Relaxed structures from a DFT study of interstitial H in amorphous In-Mg oxide (In:Mg = 5:1)

They can include metastable forms and reference structures, such as a clean host or a free molecule. Learned potentials proposed many of the starting structures, and made any amorphous part.

A periodic cell (HIn50Mg10O85, charge +1), relaxed in HSE06:
146
Lattice="12.3507 0 0 0 12.3507 0 0 0 12.3507" pbc="T T T"
O 5.482 9.261 0.025
O 0.815 11.896 0.155
In 11.331 0.69 0.357
In 2.186 6.39 0.375
O 9.259 0.32 0.491
O 3.312 4.38 0.47
In 11.553 4.268 0.63
O 1.879 8.619 0.65
O 8.727 6.947 0.728
In 6.881 7.856 0.668
O 3.679 11.12 0.773
O 5.413 6.417 0.898
O 5.506 2.136 0.984
In 8.479 2.258 1.023
In 5.558 4.236 1.111
O 7.826 4.313 1.107
O 10.568 2.597 1.333
In 8.491 10.92 1.328
O 6.473 11.904 1.339
O 10.741 10.17 1.418
In 10.557 8.001 1.503
O 10.868 5.848 1.912
In 2.024 12.211 1.885
O 7.25 9.312 2.133
In 5.241 10.313 2.136
O 12.121 0.583 2.395
O 0.49 3.951 2.424
O 2.244 6.244 2.404
In 8.854 5.573 2.505
O 2.741 1.643 2.633
In 2.643 3.87 2.555
O 0.085 8.006 2.634
In 2.181 8.513 2.768
In 5.861 1.206 2.867
O 7.796 1.866 2.877
O 4.647 4.679 2.904
Mg 0.331 5.975 2.854
Mg 5.168 6.588 2.974
O 4.405 8.538 3.039
O 1.889 10.591 3.145
In 11.559 2.501 3.301
O 7.274 6.557 3.431
O 8.931 11.031 3.395
O 9.787 7.932 3.543
In 10.85 11.676 3.457
O 4.861 11.877 3.615
O 9.72 4.049 3.818
In 8.19 9.181 4.063
O 5.107 2.381 4.404
In 11.622 8.288 4.492
O 10.432 1.235 4.575
In 3.196 1.561 4.748
In 8.479 2.359 4.725
O 2.674 3.643 4.678
Mg 4.604 4.336 4.826
O 0.128 6.174 4.786
O 2.198 8.41 4.938
O 11.717 10.408 4.864
O 6.44 9.78 5.085
In 10.879 5.027 5.211
O 5.116 6.48 5.165
In 4.525 8.58 5.215
In 1.754 10.563 5.236
O 12.065 3.324 5.388
O 1.697 0.327 5.456
In 7.309 6.29 5.479
O 7.116 0.904 5.635
O 7.325 4.082 5.555
In 5.502 11.768 5.613
O 3.785 10.425 6.037
Mg 1.422 3.979 6.089
O 8.491 8.109 6.113
Mg 5.848 2.404 6.297
Mg 1.396 7.137 6.267
O 11.908 8.068 6.525
O 4.346 1.011 6.62
In 11.098 2.041 6.67
O 9.729 5.616 6.742
O 9.083 2.417 6.821
O 4.854 4.109 6.777
In 11.013 10.772 6.826
O 8.937 10.979 6.805
In 7.251 9.59 7.113
O 2.067 5.482 7.154
Mg 5.088 6.188 7.273
O 5.303 8.355 7.254
O 0.908 10.624 7.259
O 11.533 0.292 7.543
In 1.611 0.362 7.541
In 8.101 0.454 7.487
In 8.225 4.275 7.455
In 10.161 7.553 7.482
O 1.711 2.563 7.562
O 7.063 6.092 7.596
O 6.201 11.382 7.67
O 2.35 8.205 7.952
In 3.824 9.714 8.042
O 6.608 1.914 8.21
In 3.436 3.753 8.158
O 11.15 3.202 8.532
O 10.837 9.441 8.488
In 4.968 0.529 8.65
In 0.608 9.112 8.728
O 3.178 11.784 8.795
O 4.313 5.746 9.018
In 2.259 6.371 9.115
Mg 7.632 7.205 9.11
O 7.704 9.183 9.152
O 9.153 0.625 9.311
O 0.295 7.082 9.311
O 0.838 0.736 9.497
In 0.526 2.805 9.54
O 8.145 4.159 9.521
O 9.585 7.176 9.473
Mg 11.156 0.176 9.559
O 4.395 2.48 9.679
O 2.139 4.216 9.795
In 9.672 2.746 10.009
In 6.469 2.876 10.049
O 4.47 9.61 9.976
In 9.69 9.465 10.295
O 1.509 9.922 10.565
In 6.372 10.087 10.553
O 6.101 12.257 10.559
In 11.251 6.485 10.673
In 2.041 11.965 10.681
O 11.058 11.01 10.802
O 11.173 1.678 10.908
In 5.022 6.187 10.935
O 6.962 6.948 10.901
Mg 8.256 0.148 11.025
O 3.181 7.113 11.078
O 7.981 2.152 11.329
In 3.08 3.001 11.338
O 10.187 4.716 11.315
O 5.991 4.399 11.367
O 8.218 10.418 11.539
H 0.994 4.125 11.604
In 8.168 5.304 11.578
O 3.173 1.001 11.704
O 0.864 3.159 11.726
O 10.995 8.295 11.729
In 3.395 9.253 11.726
O 0.387 5.712 12
In 12.315 9.946 12.185
In 5.034 0.319 12.343

A periodic cell (HIn50Mg10O85, charge +1), relaxed in r2SCAN:
146
Lattice="12.3507 0 0 0 12.3507 0 0 0 12.3507" pbc="T T T"
In 5.062 0.332 0.003
O 5.525 9.25 0.037
O 0.936 11.858 0.193
O 9.152 0.331 0.434
In 12.067 1.228 0.384
In 2.211 6.387 0.395
O 3.305 4.396 0.503
In 11.7 4.299 0.571
O 8.76 6.92 0.702
In 6.898 7.816 0.707
O 1.883 8.638 0.677
O 3.749 11.103 0.803
O 5.367 6.427 0.894
O 5.548 2.143 0.982
In 8.519 2.302 1.008
In 5.574 4.24 1.104
O 7.842 4.321 1.083
O 10.627 2.645 1.344
In 8.526 10.872 1.294
O 6.526 11.894 1.335
O 10.78 10.199 1.412
In 10.589 7.971 1.493
O 10.91 5.822 1.925
In 2.193 12.177 1.938
O 7.3 9.292 2.154
In 5.306 10.302 2.158
O 12.309 0.686 2.445
O 0.551 3.951 2.422
O 2.3 6.26 2.442
In 8.887 5.557 2.493
O 2.845 1.659 2.64
In 2.69 3.877 2.586
O 0.108 7.986 2.63
In 2.206 8.508 2.786
In 5.868 1.226 2.879
O 7.823 1.866 2.856
O 4.684 4.663 2.917
Mg 0.376 5.962 2.87
Mg 5.139 6.583 2.972
O 4.424 8.537 3.038
O 1.886 10.578 3.175
In 10.949 11.677 3.311
In 11.568 2.557 3.352
O 7.248 6.5 3.37
O 8.985 11.084 3.353
O 9.786 7.927 3.524
O 4.831 11.887 3.593
O 9.737 4.038 3.836
In 8.246 9.259 4.106
O 5.108 2.394 4.422
In 11.635 8.287 4.473
O 10.453 1.217 4.564
In 8.49 2.343 4.717
O 2.685 3.671 4.714
In 3.183 1.582 4.789
Mg 4.631 4.351 4.846
O 0.208 6.114 4.808
O 11.743 10.422 4.809
O 2.205 8.409 4.966
O 6.413 9.803 5.057
In 10.886 5.061 5.22
O 5.101 6.473 5.158
In 4.499 8.588 5.217
In 1.722 10.575 5.266
O 12.062 3.338 5.432
In 7.297 6.282 5.435
O 1.649 0.356 5.478
O 7.298 4.066 5.539
O 7.093 0.91 5.61
In 5.473 11.776 5.606
O 3.76 10.452 6.048
Mg 1.413 4.054 6.093
O 8.458 8.09 6.061
Mg 5.842 2.42 6.304
Mg 1.385 7.178 6.327
O 11.889 8.037 6.48
O 4.333 1.029 6.624
In 11.086 2.015 6.666
O 8.879 10.96 6.661
O 9.072 2.404 6.823
O 4.851 4.122 6.805
O 9.725 5.577 6.776
In 10.961 10.768 6.751
In 7.208 9.574 7.094
O 2.067 5.512 7.216
Mg 5.071 6.202 7.271
O 5.264 8.356 7.253
O 0.856 10.636 7.285
In 8.072 0.427 7.453
In 8.181 4.253 7.458
In 10.14 7.521 7.462
O 11.501 0.265 7.557
In 1.525 0.386 7.574
O 1.679 2.606 7.598
O 7.049 6.094 7.577
O 6.187 11.395 7.671
O 2.263 8.266 7.993
In 3.769 9.728 8.057
O 6.592 1.943 8.205
In 3.425 3.81 8.212
O 10.698 9.385 8.342
O 11.113 3.088 8.627
In 4.939 0.552 8.652
In 0.498 9.218 8.841
O 3.134 11.813 8.786
O 4.297 5.775 9.03
Mg 7.607 7.182 9.102
O 7.693 9.157 9.114
In 2.226 6.449 9.169
O 9.101 0.537 9.277
O 0.224 7.134 9.284
In 0.566 2.892 9.532
O 8.139 4.167 9.532
O 9.554 7.145 9.503
Mg 11.124 0.09 9.572
O 0.759 0.782 9.581
O 4.324 2.482 9.714
O 2.103 4.282 9.881
In 6.404 2.923 10.041
O 4.482 9.6 9.971
In 9.638 2.683 10.063
In 9.688 9.385 10.242
In 6.387 10.033 10.548
O 11.331 10.713 10.483
O 6.068 12.228 10.541
O 1.619 9.916 10.599
In 11.239 6.473 10.681
In 2.068 11.976 10.672
Mg 8.085 0.147 10.938
In 5.016 6.223 10.948
O 6.963 6.987 10.909
O 10.78 1.26 11.143
O 3.169 7.148 11.084
O 7.917 2.144 11.31
O 10.222 4.637 11.298
In 2.905 3.005 11.425
O 6.005 4.442 11.37
In 8.197 5.311 11.536
O 8.272 10.429 11.487
O 3.174 1.001 11.767
O 0.716 2.84 11.795
O 10.985 8.287 11.755
In 3.419 9.268 11.752
O 0.393 5.824 12.008
H 9.891 0.554 12.109
In 0.007 9.945 12.201

A periodic cell (HIn50Mg10O85, charge +1), relaxed in HSE06:
146
Lattice="12.3507 0 0 0 12.3507 0 0 0 12.3507" pbc="T T T"
In 5.054 0.336 0.006
O 5.512 9.234 0.009
O 0.922 11.878 0.194
O 9.149 0.337 0.435
In 12.06 1.255 0.386
In 2.22 6.381 0.393
O 3.303 4.372 0.507
In 11.698 4.319 0.562
O 8.746 6.933 0.704
In 6.891 7.822 0.677
O 2.013 8.555 0.714
O 3.749 11.112 0.805
O 5.4 6.41 0.9
O 5.52 2.132 1.008
In 8.531 2.31 1.012
In 5.562 4.227 1.109
O 7.841 4.324 1.094
O 10.622 2.679 1.336
In 8.512 10.872 1.28
O 6.514 11.889 1.326
O 10.731 10.184 1.397
In 10.601 7.98 1.481
O 10.9 5.843 1.904
In 2.179 12.151 1.94
O 7.28 9.291 2.13
In 5.295 10.299 2.143
O 12.238 0.683 2.437
O 0.528 3.949 2.424
O 2.272 6.213 2.439
In 8.891 5.569 2.486
O 2.789 1.638 2.647
In 2.67 3.892 2.593
O 0.116 8.006 2.627
In 2.227 8.481 2.8
In 5.897 1.209 2.88
O 7.837 1.875 2.857
O 4.679 4.669 2.917
Mg 0.353 5.973 2.859
Mg 5.186 6.578 2.979
O 4.45 8.53 3.058
O 1.915 10.561 3.186
In 11.55 2.572 3.343
O 8.967 11.066 3.339
O 7.287 6.515 3.405
In 10.896 11.717 3.364
O 9.799 7.956 3.512
O 4.881 11.874 3.6
O 9.746 4.064 3.843
In 8.229 9.23 4.067
O 5.116 2.381 4.407
In 11.633 8.31 4.462
O 10.439 1.248 4.564
In 8.483 2.369 4.721
O 2.684 3.645 4.708
In 3.198 1.568 4.771
Mg 4.625 4.334 4.838
O 0.167 6.147 4.786
O 11.717 10.44 4.82
O 2.228 8.402 4.967
O 6.448 9.791 5.074
In 10.897 5.054 5.238
O 5.126 6.473 5.167
In 4.528 8.58 5.221
In 1.751 10.565 5.266
O 12.063 3.336 5.449
O 1.695 0.334 5.492
In 7.304 6.286 5.455
O 7.111 0.913 5.614
O 7.32 4.08 5.554
In 5.493 11.771 5.609
O 3.786 10.432 6.046
Mg 1.434 3.997 6.114
O 8.48 8.092 6.082
Mg 5.842 2.41 6.299
Mg 1.384 7.148 6.291
O 11.897 8.048 6.469
O 4.355 1.013 6.609
In 11.076 2.024 6.678
O 8.908 10.976 6.746
O 9.075 2.421 6.819
O 4.839 4.107 6.793
O 9.758 5.58 6.797
In 10.984 10.766 6.779
In 7.237 9.585 7.095
O 2.051 5.492 7.202
Mg 5.083 6.18 7.268
O 5.285 8.355 7.257
O 0.873 10.622 7.273
O 11.518 0.274 7.544
In 8.066 0.447 7.461
In 8.208 4.266 7.463
In 10.16 7.534 7.458
In 1.523 0.371 7.575
O 1.704 2.579 7.613
O 7.059 6.087 7.581
O 6.192 11.394 7.667
O 2.306 8.239 7.989
In 3.797 9.715 8.043
O 6.579 1.934 8.209
In 3.445 3.783 8.219
O 10.77 9.386 8.377
In 4.934 0.55 8.643
O 11.127 3.065 8.643
In 0.55 9.155 8.783
O 3.128 11.817 8.778
O 4.303 5.744 9.016
In 2.238 6.409 9.148
Mg 7.614 7.185 9.098
O 7.667 9.162 9.126
O 9.086 0.607 9.276
O 0.249 7.099 9.276
In 0.576 2.869 9.536
O 8.137 4.156 9.529
O 9.565 7.179 9.482
Mg 11.092 0.15 9.567
O 0.753 0.765 9.581
O 4.342 2.481 9.715
O 2.113 4.247 9.872
In 6.415 2.908 10.043
O 4.436 9.666 9.981
In 9.636 2.707 10.074
In 9.646 9.398 10.221
In 6.358 10.06 10.548
O 6.061 12.242 10.545
O 1.507 9.92 10.616
O 11.119 10.84 10.557
In 11.247 6.502 10.678
In 2.062 11.961 10.662
Mg 8.089 0.159 10.937
In 5.021 6.185 10.935
O 6.96 6.949 10.894
O 3.185 7.106 11.059
O 10.779 1.317 11.153
O 7.914 2.157 11.329
O 10.214 4.683 11.293
In 2.903 2.991 11.429
O 6.002 4.418 11.378
O 8.229 10.432 11.487
In 8.189 5.306 11.557
O 3.18 0.989 11.723
O 10.978 8.31 11.733
In 3.407 9.242 11.741
O 0.722 2.843 11.796
O 0.393 5.835 12.008
H 9.882 0.551 12.122
In 12.206 10.064 12.145

A periodic cell (HIn50Mg10O85, charge +1), relaxed in r2SCAN:
146
Lattice="12.3507 0 0 0 12.3507 0 0 0 12.3507" pbc="T T T"
O 5.534 9.272 0.041
O 0.849 11.878 0.164
In 11.708 1.104 0.342
O 9.482 0.328 0.407
In 2.253 6.386 0.399
O 3.342 4.426 0.509
In 11.783 4.291 0.554
O 8.778 6.946 0.709
In 6.925 7.858 0.711
O 1.897 8.677 0.658
O 3.746 11.117 0.782
O 5.409 6.446 0.905
O 5.526 2.161 0.978
In 8.596 2.245 0.992
In 5.617 4.25 1.122
O 7.879 4.3 1.108
In 8.575 10.995 1.326
O 6.559 11.946 1.308
O 10.637 2.722 1.363
O 10.8 10.16 1.425
In 10.584 7.979 1.495
O 10.938 5.848 1.901
In 2.126 12.257 1.867
O 7.338 9.357 2.136
In 5.325 10.335 2.137
O 12.278 0.707 2.417
O 2.326 6.318 2.446
O 0.584 4.025 2.461
In 8.92 5.551 2.497
O 2.864 1.679 2.634
In 2.714 3.891 2.593
O 0.131 8.041 2.609
O 7.867 1.852 2.844
In 2.236 8.547 2.781
In 5.898 1.247 2.86
O 4.711 4.678 2.927
Mg 0.388 6.019 2.872
Mg 5.164 6.599 2.976
O 4.455 8.563 3.038
O 1.922 10.628 3.127
In 11.617 2.599 3.34
O 7.289 6.543 3.381
O 9.015 11.11 3.397
In 10.957 11.749 3.382
O 9.815 7.941 3.551
O 4.897 11.898 3.59
O 9.764 4.072 3.859
In 8.267 9.262 4.086
O 5.152 2.394 4.426
In 11.663 8.341 4.473
O 10.486 1.276 4.57
In 8.513 2.37 4.711
O 2.722 3.675 4.717
In 3.226 1.586 4.771
O 0.151 6.261 4.812
O 11.786 10.462 4.818
Mg 4.668 4.351 4.859
O 2.216 8.441 4.957
O 6.46 9.804 5.069
In 10.911 5.089 5.25
O 5.12 6.484 5.165
In 4.538 8.597 5.218
In 1.77 10.611 5.224
O 12.116 3.391 5.406
In 7.323 6.322 5.446
O 1.687 0.376 5.45
O 7.298 4.089 5.524
O 7.14 0.917 5.625
In 5.521 11.787 5.602
O 3.804 10.461 6.031
Mg 1.477 3.981 6.147
O 8.509 8.127 6.104
Mg 5.865 2.418 6.32
Mg 1.418 7.171 6.3
O 11.903 8.194 6.541
O 4.363 1.02 6.632
In 11.133 2.083 6.668
O 8.955 10.95 6.746
O 9.096 2.439 6.823
O 4.846 4.102 6.829
O 9.719 5.647 6.768
In 11.041 10.763 6.785
In 7.247 9.59 7.109
O 2.091 5.507 7.191
Mg 5.055 6.17 7.283
O 5.306 8.367 7.263
O 0.937 10.651 7.262
In 8.186 4.285 7.435
O 11.526 0.299 7.513
In 8.117 0.443 7.462
In 10.177 7.587 7.49
In 1.61 0.4 7.554
O 1.721 2.567 7.603
O 7.04 6.109 7.571
O 6.226 11.4 7.675
O 2.37 8.207 7.972
In 3.824 9.742 8.044
O 6.623 1.953 8.218
In 3.434 3.729 8.259
O 11.168 3.246 8.517
O 10.855 9.534 8.565
In 4.982 0.55 8.668
In 0.622 9.125 8.723
O 3.187 11.796 8.805
O 4.303 5.718 9.062
Mg 7.604 7.183 9.101
O 7.697 9.169 9.146
In 2.236 6.36 9.167
O 0.247 7.072 9.218
O 9.139 0.593 9.281
Mg 11.127 0.185 9.485
O 0.8 0.701 9.519
O 8.112 4.221 9.514
O 9.571 7.199 9.48
In 0.445 2.794 9.709
O 4.357 2.452 9.766
In 9.627 2.792 9.937
O 2.058 4.198 9.895
O 4.486 9.637 9.983
In 6.426 2.91 10.072
In 9.639 9.348 10.296
O 1.468 9.926 10.57
In 6.399 10.094 10.565
O 6.134 12.269 10.55
In 11.275 6.486 10.662
In 2.067 11.964 10.684
O 11.09 1.671 10.803
O 6.988 6.992 10.918
O 10.979 11.05 10.875
Mg 8.239 0.191 11.004
In 5.04 6.216 10.966
O 3.193 7.163 11.081
O 7.985 2.168 11.315
O 10.243 4.706 11.285
O 6.052 4.449 11.392
In 2.871 2.989 11.487
O 8.274 10.45 11.525
In 8.212 5.312 11.575
H 10.453 11.454 11.594
O 11.028 8.335 11.7
In 3.438 9.281 11.743
O 3.164 0.98 11.788
O 0.766 2.778 11.973
O 0.435 5.852 11.992
In 5.072 0.354 12.334
In 0.091 9.884 12.323

A periodic cell (HIn50Mg10O85, charge +1), relaxed in HSE06:
146
Lattice="12.3507 0 0 0 12.3507 0 0 0 12.3507" pbc="T T T"
O 5.541 9.259 0.023
O 0.846 11.881 0.181
O 9.479 0.332 0.414
In 11.696 1.099 0.36
In 2.241 6.38 0.385
O 3.322 4.403 0.516
In 11.777 4.296 0.55
O 1.903 8.69 0.649
O 8.76 6.942 0.711
In 6.917 7.849 0.704
O 3.761 11.122 0.793
O 5.43 6.426 0.909
O 5.508 2.149 1.014
In 8.6 2.239 1
In 5.606 4.237 1.126
O 7.876 4.292 1.107
O 10.758 10.111 1.346
In 8.601 10.976 1.303
O 6.573 11.938 1.298
O 10.635 2.735 1.357
In 10.573 7.975 1.479
O 10.926 5.859 1.889
In 2.121 12.229 1.879
O 7.336 9.352 2.119
In 5.34 10.337 2.131
O 12.221 0.711 2.435
O 2.307 6.336 2.42
O 0.574 4.033 2.461
In 8.915 5.546 2.487
In 2.698 3.872 2.59
O 0.123 8.063 2.605
O 2.816 1.657 2.651
In 2.234 8.545 2.777
In 5.93 1.235 2.874
O 7.88 1.873 2.858
O 4.686 4.679 2.921
Mg 0.377 6.038 2.858
Mg 5.174 6.593 2.976
O 4.462 8.566 3.042
O 1.939 10.621 3.147
In 11.601 2.626 3.338
O 7.305 6.523 3.398
O 9.028 11.093 3.371
O 9.813 7.969 3.542
In 10.915 11.825 3.478
O 4.952 11.887 3.595
O 9.772 4.093 3.864
In 8.258 9.259 4.065
O 5.152 2.39 4.418
In 11.649 8.368 4.456
O 10.474 1.321 4.588
In 8.505 2.401 4.728
O 2.712 3.658 4.706
In 3.232 1.583 4.774
O 0.134 6.28 4.789
O 11.764 10.484 4.834
Mg 4.648 4.342 4.852
O 2.227 8.446 4.954
O 6.483 9.8 5.078
In 10.924 5.1 5.249
O 5.128 6.489 5.167
In 4.549 8.599 5.216
In 1.787 10.601 5.239
O 12.108 3.399 5.422
O 1.725 0.353 5.469
O 7.315 4.099 5.546
In 7.311 6.322 5.453
O 7.153 0.927 5.629
In 5.533 11.785 5.61
O 3.821 10.448 6.038
Mg 1.485 3.97 6.15
O 8.503 8.121 6.111
Mg 5.864 2.417 6.321
Mg 1.402 7.178 6.281
O 11.885 8.19 6.516
O 4.385 1.01 6.619
In 11.128 2.107 6.695
O 9.099 2.455 6.833
O 4.825 4.098 6.821
O 9.75 5.642 6.777
In 11.05 10.769 6.809
O 8.968 10.966 6.781
In 7.26 9.596 7.11
O 2.065 5.516 7.178
Mg 5.061 6.157 7.282
O 5.31 8.37 7.256
O 0.929 10.648 7.265
In 8.215 4.304 7.443
O 11.532 0.315 7.508
In 8.112 0.453 7.467
In 10.169 7.594 7.47
In 1.606 0.399 7.559
O 1.746 2.558 7.588
O 7.046 6.104 7.574
O 6.236 11.403 7.669
O 2.371 8.218 7.979
In 3.836 9.732 8.045
O 6.612 1.935 8.226
In 3.437 3.712 8.264
O 11.175 3.231 8.549
O 10.87 9.523 8.559
In 4.979 0.546 8.662
In 0.63 9.126 8.732
O 3.183 11.806 8.797
O 4.292 5.715 9.055
In 2.241 6.356 9.14
Mg 7.611 7.187 9.099
O 7.685 9.168 9.149
O 0.274 7.079 9.239
O 9.137 0.621 9.282
Mg 11.127 0.205 9.485
O 0.803 0.711 9.521
O 8.116 4.193 9.514
O 9.58 7.208 9.452
In 0.441 2.789 9.736
O 4.369 2.456 9.758
O 2.061 4.173 9.889
In 9.625 2.779 9.951
O 4.478 9.671 9.99
In 6.432 2.895 10.072
In 9.646 9.346 10.281
In 11.276 6.488 10.648
O 1.462 9.945 10.572
In 6.398 10.106 10.564
O 6.126 12.269 10.56
In 2.061 11.97 10.682
O 11.087 1.669 10.823
O 6.987 6.953 10.907
O 10.977 11.054 10.851
Mg 8.241 0.194 11.008
In 5.045 6.189 10.957
O 3.215 7.146 11.092
O 7.98 2.167 11.33
O 10.236 4.727 11.282
O 6.038 4.425 11.396
In 2.864 2.979 11.487
O 8.281 10.456 11.5
In 8.206 5.299 11.584
H 10.451 11.447 11.568
O 11.028 8.324 11.667
In 3.447 9.272 11.743
O 3.182 0.975 11.756
O 0.761 2.779 11.972
O 0.427 5.846 11.989
In 5.077 0.354 12.347
In 0.079 9.883 12.308

A periodic cell (HIn50Mg10O85, charge -1), relaxed in r2SCAN:
146
Lattice="12.3507 0 0 0 12.3507 0 0 0 12.3507" pbc="T T T"
In 5.011 0.362 0.012
O 0.776 11.969 0.189
In 11.638 1.117 0.418
In 2.292 6.426 0.409
In 11.737 4.283 0.525
O 3.29 4.422 0.506
In 6.843 7.867 0.602
O 8.71 6.963 0.657
O 2.032 8.574 0.7
O 9.501 0.324 0.773
O 5.32 6.46 0.847
O 3.68 11.144 0.8
O 5.51 2.176 0.958
In 8.522 2.239 1.012
O 7.842 4.314 1.033
In 5.582 4.271 1.072
O 10.581 2.752 1.382
In 8.44 10.973 1.352
O 6.457 11.947 1.386
In 10.582 7.98 1.458
O 10.762 10.169 1.467
O 10.892 5.838 1.843
In 2.072 12.249 1.895
O 7.226 9.314 2.106
In 5.225 10.333 2.152
O 0.528 3.976 2.432
In 8.868 5.583 2.443
O 12.239 0.696 2.486
O 2.276 6.238 2.475
O 2.814 1.693 2.626
In 2.667 3.923 2.587
O 0.092 7.997 2.635
In 2.179 8.527 2.784
In 5.792 1.26 2.856
O 7.733 1.933 2.856
O 4.692 4.664 2.898
Mg 0.33 5.975 2.852
Mg 5.132 6.593 2.945
O 4.405 8.546 3.026
O 1.866 10.615 3.146
In 11.544 2.584 3.344
O 7.206 6.498 3.329
In 10.864 11.683 3.329
O 8.928 11.015 3.423
O 9.736 7.861 3.456
O 4.745 11.933 3.599
O 9.689 4.076 3.829
In 8.138 9.165 4.036
O 5.081 2.397 4.433
O 10.369 1.251 4.535
In 11.527 8.268 4.456
In 8.421 2.382 4.706
O 2.664 3.673 4.704
In 3.153 1.58 4.753
Mg 4.621 4.353 4.836
O 0.083 6.158 4.8
O 11.71 10.408 4.812
O 2.208 8.424 4.948
O 6.322 9.862 5.019
O 5.059 6.473 5.134
In 4.48 8.601 5.196
In 1.677 10.583 5.235
In 10.815 5.028 5.263
O 1.618 0.363 5.449
O 12.036 3.33 5.424
In 7.259 6.296 5.418
O 7.239 4.094 5.515
O 7.061 0.897 5.626
In 5.431 11.776 5.594
O 8.277 8.105 5.896
Mg 1.407 4.015 6.114
O 3.706 10.458 6.053
Mg 5.796 2.398 6.314
Mg 1.386 7.174 6.259
O 11.901 8.135 6.465
O 4.277 1.021 6.616
In 11.009 1.951 6.597
O 9.01 2.447 6.787
O 4.835 4.098 6.79
O 9.632 5.62 6.784
In 10.973 10.591 6.81
O 8.904 10.909 6.781
O 2.129 5.527 7.108
In 7.205 9.56 7.051
Mg 4.991 6.19 7.24
O 5.234 8.35 7.226
O 0.9 10.614 7.303
O 11.528 0.191 7.43
In 1.532 0.405 7.542
In 8.021 0.408 7.471
In 8.062 4.258 7.466
O 1.696 2.618 7.594
O 6.973 6.098 7.585
O 6.151 11.374 7.668
In 10.655 7.158 7.802
O 2.24 8.189 7.995
In 3.767 9.71 8.037
O 6.542 1.943 8.216
In 3.447 3.772 8.236
O 11.087 3.024 8.502
O 10.877 9.286 8.516
In 4.865 0.551 8.636
O 12.202 6.102 8.848
O 3.068 11.809 8.799
In 0.661 9.274 8.908
O 4.207 5.735 8.976
In 2.055 6.35 9.122
Mg 7.602 7.227 9.053
O 7.656 9.209 9.128
O 9.153 0.606 9.174
Mg 11.162 0.218 9.403
O 0.745 0.826 9.512
In 0.473 2.953 9.531
O 8.056 4.127 9.546
O 9.511 7.144 9.606
O 4.275 2.455 9.761
O 2.068 4.264 9.874
O 4.484 9.603 9.939
In 9.599 2.759 9.97
In 6.41 2.708 10.177
H 0.579 7.942 10.154
In 9.597 9.371 10.232
In 6.379 10.25 10.515
O 5.813 12.316 10.495
In 11.331 6.495 10.704
O 1.536 10.118 10.711
O 10.875 11.039 10.661
In 2.032 12.13 10.718
O 6.913 6.957 10.85
In 4.978 6.166 10.852
O 10.775 1.407 10.952
O 3.14 7.132 10.995
Mg 9.119 0.077 11.128
O 8.009 1.976 11.342
O 5.978 4.391 11.335
O 10.231 4.67 11.269
In 2.789 3.033 11.463
In 8.206 5.338 11.496
O 8.245 10.521 11.532
O 10.963 8.351 11.722
In 3.411 9.298 11.708
O 0.62 2.804 11.787
O 3.085 1.066 11.912
O 0.451 5.855 12.037
In 12.139 10.133 12.139
O 5.513 9.357 12.342
